Computed values

Task: estimate the PBEsol ΔSCF on r²SCAN+rVV10 geometries result for a surface F atom (bonded to 3 Y; 0.2 Å below the surface's top heavy atom; one of 3 alike) of bixbyite Y2O3(111) fluorinated to 3.1 bridge-bonded F atoms nm⁻² (remark: its lab check passed, but had no case like this).
Answer: fluorine 1s ionisation energy referred to the vacuum level and calibrated against one measured line 690.00 eV

Task: estimate the harmonic transition-state theory on r²SCAN+rVV10//rev-vdW-DF2 result for surface decomposition of Ni(CH2CHCH)* to Ni* + CH2CHCH* over Ni(111) (remark: the same calculation in rev-vdW-DF2 missed its lab check on barriers).
Answer: log10 of the forward rate coefficient in s⁻¹ at 200 °C 9.5, log10 of the forward rate coefficient in s⁻¹ at 300 °C 10.0, log10 of the forward rate coefficient in s⁻¹ at 400 °C 10.4 and log10 kb (s⁻¹ per site, unit coverages) at 300 °C 11.2

Q: What does PBEsol ΔSCF on r²SCAN+rVV10 geometries give for an N atom (in C2H6N; bonded to 2 C, and to Ti of the surface) of the adsorbed product of the step SiMe3(NMe2) → SiMe3* + NMe2* on pristine TiN (100) facet (coverage 0.86 per nm²) (remark: not checked against measurements; the product may have lower forms; the hole is probably overscreened in this small cell)?
A: The N 1s BE shift from N attached to 2 C and one Si in TMSDMA vapor, after addition of the adsorbate-free substrate's work function is -2.93 eV.

Task: estimate the scalar-relativistic LDA result for the Sr–Xe pair (neutral atoms, isolated) (lowest electronic state found, relative to the separate atoms) (remark: not checked against measurements).
Answer: pair interaction energy at an interatomic distance of 2.4 Å 2.686 eV, pair interaction energy at an interatomic distance of 2.6 Å 1.398 eV, pair interaction energy at an interatomic distance of 2.8 Å 0.736 eV, pair interaction energy at an interatomic distance of 3 Å 0.390 eV, pair interaction energy at an interatomic distance of 3.25 Å 0.167 eV and pair interaction energy at an interatomic distance of 3.5 Å 0.052 eV

Q: What does RPBE//rev-vdW-DF2 give for *AlCl → *Al + *Cl on the mixed Al/Sc-terminated Al3Sc(111) surface?
A: The forward barrier Ea,fwd, referenced to the adsorbed reactant is 0.49 eV and the ETS relative to the gas-phase reactant is -1.31 eV.

Task: estimate the LC-ωPBE-D3(BJ)/SMD//B3LYP-D4 result for OH⁻-induced splitting of Si(GeH3)2F-GeH3 (SiGe model cluster) at its Si–Ge bond under aqueous conditions (3 further explicit waters, etchant at 1 mol/L, associative path) (remark: this method missed its lab check; the change with temperature is unreliable; ωB97M-V's barriers for Ge and SiGe are far above those from measured etch rates).
Answer: log10 k (Eyring, per bond, k in s⁻¹, 80 °C, 1 M etchant) 5.7

Task: estimate the rev-vdW-DF2 result for the reaction MoCp(CO)2(NO)* → Mo(cyclo[CCHCHCHCH])(CO)2(NO)* + H* on Mo(110) precovered with 11.4 H per nm² (1.75 nm² cell) (remark: the barrier may be too high, as the path starts above the reactants' lowest state).
Answer: breaking C-H bond distance at the TS 1.50 Å, magnitude of the TS imaginary frequency with the slab atoms held fixed 1064 cm^-1, net Bader charge of the adsorbate at the transition state -2.35 e and ΔZPE‡ (forward) -0.18 eV

Q: What does CCSD(T)//PBE0-D3(BJ) give for the gas-phase reaction GeH3(OEt) → GeH3(OH) + C2H4 (remark: not checked against measurements)?
A: The ΔH_rxn at 298 K is 54.2 kJ mol⁻¹.

Q: What does r²SCAN+rVV10 give for wurtzite Al0.67Sc0.33N with 6.25% Mg on the cation sublattice compensated by V_N on 2.08% of N sites (stress-free, one quasi-random Al29Sc16Mg3N47 cell)?
A: The cell volume per cation is 23.34 Å^3, the axial ratio is 1.514 and the u_avg (wurtzite internal parameter) is 0.4007.

Task: estimate the CCSD(T)//ωB97X-D3(BJ) result for the removal of one oxygen atom from an isolated MoO2Cl(OH) molecule to leave MoOCl(OH) (remark: not checked against measurements; some of this molecule's thresholds have a large triples correction).
Answer: bond dissociation energy at 0 K 6.37 eV

Task: estimate the PBEsol ΔSCF on r²SCAN+rVV10 geometries result for an O atom (bonded to C; one of 3 alike) of gaseous tricarbonyl(2,3-dimethylbutadiene)ruthenium (Ru(dmbd)(CO)3) (isolated molecule) (remark: its lab check passed, but lacked some of these elements).
Answer: oxygen 1s ionisation energy referred to the vacuum level and calibrated against one measured line 539.19 eV and O 1s binding energy shift relative to O bonded to 2 H in gas-phase H2O -0.71 eV

Q: What does PBE0-D3(BJ)//ωB97X-D3(BJ) give for gaseous SiFClBr (name: bromochlorofluorosilyl radical) (remark: not checked against measurements)?
A: The vertical ionisation energy (VIE) is 9.38 eV, the electron affinity at the fixed neutral geometry is 1.82 eV, the electron affinity E(optimized neutral) − E(optimized anion) is 2.77 eV and the VDE of the anion is 3.57 eV.

Task: estimate the HSE06 on r²SCAN geometries result for a Zn atom (bonded to 4 O at 1.97 to 2.00 Å) in amorphous In-Ga-Zn oxide (In:Ga:Zn = 1:1:4) (defect-free, quenched sample 4) (remark: such values missed their lab check; a learned potential made the glass).
Answer: ⁶⁷Zn quadrupole coupling C_Q (eQV_zz/h) 22.8 MHz

Q: What does HSE06 give for a vacancy of Al next to a vacancy of N in wurtzite AlN (P63mc) (charge +3, spin 3/2, about Cs symmetry, nucleus: Al with 4 N at 1.87 to 1.90 Å, 1.9 Å from the atom with the most spin, mean of 2 alike) (remark: a state with opposed spins is lower; the ground state is unsure; the isotropic part lacks core polarization)?
A: The isotropic ²⁷Al HFCC is -8.79 MHz and the b(²⁷Al) = (A∥ − A_iso)/2 is 0.52 MHz.

Q: What does transition-state theory on r²SCAN+rVV10 give for one N2 molecule in Ta2O5 (amorphous) (remark: not checked against measurements; a learned potential made the glass; uncertain by an order of magnitude or more; a real film may be far more permeable; in some cells a lower path may be missing, or what the saddle joins is unconfirmed, or the top is approximate, as no saddle converged)?
A: The log10 permeability in mol/(m s Pa) at 25 °C (dilute-gas limit, median of 5 cells) is -60.2, the log10 permeability in mol/(m s Pa) at 200 °C (dilute-gas limit, median of 5 cells) is -43.7 and the log10 permeability in mol/(m s Pa) at 400 °C (dilute-gas limit, median of 5 cells) is -35.3.

Q: What does rev-vdW-DF2 give for CH3C(CH2)OH(ads) on Ru(0001)?
A: The ΔZPE_ads is -0.03 eV, the net Bader charge of the adsorbate is -0.27 e, the adsorption-induced work function change at a coverage of one adsorbate per 1.02 nm² is -0.87 eV and the highest harmonic vibrational frequency of the adsorbate is 3487 cm^-1.

Task: estimate the HSE06 result for a substitutional nitrogen impurity (N_O) in amorphous In-Ga-Zn-O of composition In:Ga:Zn = 5:1:3 (at an O site originally bonded to Zn at 1.99 Å, In at 2.08 Å, Zn at 2.12 Å, In at 2.19 Å) (remark: a learned potential made the glass; not checked against measurements, and a related check on crystals missed; one site in one model; may include the glass's own relaxation).
Answer: charge-state transition level (-1/+1) referenced to the VBM 1.64 eV

Q: What does HSE06 give for Fe on Ga's site in zinc-blende GaP (F-43m) (remark: less sure for a partly filled d or f shell; a charge may not be stable; this method missed its lab check)?
A: The charge-state transition level (-2/-1) referenced to the VBM is 2.25 eV and the charge-state transition level (-2/-1) under the CBM is 0.01 eV.
Experimentally, GaP (F-43m) has a defect level above the valence band of 0.7 eV (for Fe, acceptor, Fe3+/Fe2+ transition, photoionization onset, optical absorption threshold) and a defect level below the conduction band of 0.26 eV (for Fe, second acceptor, substitutional, DLTS).

Task: estimate the ωB97X-D3(BJ) result for gaseous Ni(MeCp)(OH)⁺ (doublet, cation of: hydroxo(methylcyclopentadienyl)nickel).
Answer: center-to-ligand d_min(Ni–C) 2.076 Å, longest center-to-ligand Ni–C distance 2.154 Å, R_Ni–O 1.691 Å and MeCp-Ni-O angle 156 degrees

Task: estimate the LDA result for the polar Pca2₁ phase of HfO2 with 18.8 cat.% Sm and compensating vacancies on 4.69% of O sites (stress-free, one quasi-random Hf26Sm6O61 cell) (remark: not checked against measurements; the polar phase is strongly distorted).
Answer: BH 223 GPa and GH 93 GPa

Q: What does harmonic transition-state theory on rev-vdW-DF2 give for the bond scission of adsorbed CH3OH that gives CH3O* and H* on platinum (111) (remark: this method missed its lab check on barriers)?
A: The log10 of the forward rate coefficient in s⁻¹ at 200 °C is 5.3, the log10 of the forward rate coefficient in s⁻¹ at 300 °C is 6.4, the log10 of the forward rate coefficient in s⁻¹ at 400 °C is 7.3, the log10 kb (s⁻¹ per site, unit coverages) at 300 °C is 10.3 and the reactive sticking coefficient at 300 °C (log10) is -4.9.

Q: What does transition-state theory on HSE06-D3(BJ)//r²SCAN+rVV10 give for the reaction [C4H4N]* + HfCl4 → Cl* + [C4H4N]HfCl3 at a full inhibitor layer of pyrrole (bound by pyrrole + OH* → C4H4N* + H2O; 3.3 per nm²), less one molecule per cell, on OH-terminated amorphous HfO2 (6.7 OH nm⁻²) (1.19 nm² cell, gas at 10 Pa) (remark: not checked against measurements; from a constrained structure, not a true saddle; one patch of a glass that a learned potential made; the products lie above the transition state; with estimated vibrations)?
A: The Arrhenius activation energy Ea with the adsorbed state as initial state, T = 250 °C is 1.47 eV, the log10 of the surface reaction rate constant relative to the adsorbed state, k in s⁻¹, T = 250 °C is -1.0 and the log10 of the reactive uptake coefficient at 250 °C is 0.0.

Q: What does r²SCAN on r²SCAN+rVV10 geometries give for anatase TiO2 (001) (bulk I41/amd, free-standing slab, 10 cation layers) (bare) (remark: not checked against measurements; these methods wrongly put other TiO2 phases below rutile)?
A: The total energy minus that of the bulk rutile (P42/mnm) phase is 166.8 meV per cation and the relative energy of the corresponding bulk phase (bulk rutile, P42/mnm, taken as zero) is -42.5 meV per cation.

Task: estimate the RPBE//rev-vdW-DF2 result for the reaction Rh(acac)(CO)* → Rh(acac)* + CO* on Rh(111) (acac: acetylacetonate) (remark: this method puts whole depositions too far uphill).
Answer: ΔE_rxn (species adsorbed separately) 0.32 eV

Task: estimate the ωB97M-V without VV10//ωB97X-D3(BJ) result for gaseous CH2I2 (name: diiodomethane).
Answer: dipole moment 1.15 D

Q: What does harmonic transition-state theory on optB88-vdW//rev-vdW-DF2 give for the surface reaction CH3CH2C(O)CHCCHC* + O* ⟶ CH3CH2C(O)CHCCC* + OH* on the Ir(211) slab (remark: the same calculation in rev-vdW-DF2 missed its lab check on barriers)?
A: The log10(kf/s⁻¹) at 200 °C, per site at unit coverages is -7.4, the log10(kf/s⁻¹) at 300 °C, per site at unit coverages is -3.7, the log10(kf/s⁻¹) at 400 °C, per site at unit coverages is -1.0 and the log10 kb (s⁻¹ per site, unit coverages) at 300 °C is -0.7.

Q: What does r²SCAN molecular dynamics give for the recoil ejection of H from the surface of (111)-oriented Si slab with each top Si atom singly terminated by H (kick along the outward normal to the H atom, which has 1 H-Si bond to the surface and is outermost, 1.15 nm² cell at 0 K, one trajectory after a recoil of 3.642 eV)?
A: The force on H at 2.16 fs (positive back toward the surface) is 2.93 eV/Å, the force on H at 5.06 fs (positive back toward the surface) is 2.30 eV/Å, the force on H at 9.53 fs (positive back toward the surface) is 0.73 eV/Å and the force on H at 14.91 fs (positive back toward the surface) is 0.34 eV/Å.

Task: estimate the B2GP-PLYP-D3(BJ)//ωB97X-D3(BJ) result for the gas-phase dissociative ionization e⁻ + Ge(OH)2 → Ge(OH) + OH⁺ + 2 e⁻ (remark: not checked against measurements).
Answer: thermodynamic threshold energy at 0 K 17.46 eV

Task: estimate the optB88-vdW//r²SCAN+rVV10 result for the reaction [C4H10O3P]* + MoOCl4 → Cl* + [C4H10O3P]MoOCl3* at a full inhibitor layer of butylphosphonic acid (bound by BuPO3H2 → PC4H10O3* + ½ H2; 5.4 per nm²), less one molecule per cell, on clean tungsten (110) surface (1.48 nm² cell) (remark: not checked against measurements; from a constrained structure, not a true saddle; the adsorbed precursor is ionized, so this holds only at about one per cell; the reference layer relaxed to a lower form).
Answer: barrier height measured from the adsorbed state 1.29 eV

Task: estimate the PBEsol ΔSCF on r²SCAN+rVV10 geometries result for a surface O atom (bonded to Si, and to Si of the adsorbate; 0.4 Å below the adsorbate-free surface's top heavy atom) beside the adsorbed product of the step Si-O-H* + HfCl4 → Si-O-HfCl3* + HCl (earlier: SiCl4 binds at O-H and loses Cl as HCl, then H2O replaces the grafted group's Cl with OH, releasing HCl (three times)) on SiO2(101) (α-cristobalite, single SiOH: 4.9 nm⁻²) (coverage 0.61 per nm²) (remark: its lab check passed, but had no case like this; the product may have lower forms).
Answer: binding energy Eb of the oxygen 1s level with respect to the vacuum level of the surface without adsorbates (calibrated to one measured line) 537.81 eV and O 1s chemical shift referenced to the substrate's own O 1s line -0.13 eV

Q: What does ωB97M-V//PBE0-D3(BJ) give for the gas-phase reaction AlCl3(PH3) → AlCl3 + PH3 (remark: this method missed its lab check)?
A: The bond dissociation enthalpy (BDE) at 298 K is 73.1 kJ mol⁻¹, the G(products) − G(reactants) at 298 K and 1 bar is 32 kJ mol⁻¹, the G(products) − G(reactants) at 500 K and 1 bar is 3 kJ mol⁻¹ and the G(products) − G(reactants) at 700 K and 1 bar is -25 kJ mol⁻¹.

Q: What does rev-vdW-DF2 give for the reaction between surface-bound NH3 and one bromine adatom to give NH2 and HBr, both adsorbed, on the N-terminated (10-11) face of epsilon-phase TaN (remark: this method missed its lab check; probably too high; only an estimate, as no saddle converged)?
A: The activation energy Ea (reference: reactants adsorbed separately) is 2.04 eV.